Calculated properties

compound & theory & energy relative to the initial configuration [eV] \\
\hline
Si: the Si(001) surface with 1 Cl, 1 Ge and 3 H added, structure da547d & PBEsol & -0.63 \\